DFT results

At the ωB97M-V/SMD//B3LYP-D4 level, the first transition state in the aqueous cleavage of the Sn-N bond of Sn(OH)3-NHSn(OH)3 (a cluster model of the oxidised surface of a nitride of Sn) by HF (3 further explicit waters, etchant at 1 mol/L, a path on which the metal first binds the new group; at this point: Sn-F forms, Sn-O breaks and H transfer) shows a Wiberg index of the scissile Sn–N bond to the leaving group of 0.58, an intrinsic atomic orbital (IAO) charge on the Sn center of 1.95 e, an IAO partial charge of the leaving nitrogen atom of -0.94 e and a Sn-F Wiberg bond order (forming bond) of 0.12. According to ωB97M-V/SMD//B3LYP-D4, the transition state in the aqueous cleavage of the Sn-N bond of Sn(OH)3-NHSn(OH)3 (a cluster model of the oxidised surface of a nitride of Sn) by water (3 further explicit waters, in pure water, hydrolysis; at this point: Sn-N breaks) has a Wiberg index of the scissile Sn–N bond to the leaving group of 0.06, an intrinsic atomic orbital (IAO) charge on the Sn center of 1.97 e and an IAO partial charge of the leaving nitrogen atom of -0.99 e. According to ωB97M-V/SMD//B3LYP-D4, the second transition state in the aqueous cleavage of the Sn-N bond of Sn(OH)3-NHSn(OH)3 (a cluster model of the oxidised surface of a nitride of Sn) by HF2⁻ (3 further explicit waters, etchant at 1 mol/L, a path on which the metal first binds the new group; at this point: Sn-F forms and H transfer) has a Wiberg index of the scissile Sn–N bond to the leaving group of 0.45, an intrinsic atomic orbital (IAO) charge on the Sn center of 1.97 e, an IAO partial charge of the leaving nitrogen atom of -0.96 e and a Sn-F Wiberg bond order (forming bond) of 0.05. According to ωB97M-V/SMD//B3LYP-D4, the intermediate in the aqueous cleavage of the Sn-N bond of Sn(OH)3-NHSn(OH)3 (a cluster model of the oxidised surface of a nitride of Sn) by HCl (3 further explicit waters, etchant at 1 mol/L, its parts already together, a path on which the metal first binds the new group; at this point: with the bond whole and a new group other than water on the metal) has a Wiberg index of the scissile Sn–N bond to the leaving group of 0.42, an intrinsic atomic orbital (IAO) charge on the Sn center of 1.81 e, an IAO partial charge of the leaving nitrogen atom of -0.95 e and a bond order (Wiberg) of the new Sn–Cl linkage of 0.63.